Calculated properties

According to HSE06 ΔSCF on r2SCAN+rVV10 geometries, an Al atom (in AlBr; bonded to Br, and to 3 O of the surface) of the adsorbed product of the step O-H* + O-AlBr2* → (O)2AlBr* + HBr (earlier: AlBr3 monomer binds at O-H and loses Br as HBr) on hydroxylated α-Al2O3(0001), with 15.3 bridging OH per nm² (coverage 0.73 per nm²) (remark: not checked against measurements; the product may have lower forms) has an EB(Al 2p3/2) − EB(Al 2p3/2 of Al bonded to 3 Br in gas-phase AlBr3) of -4.46 eV.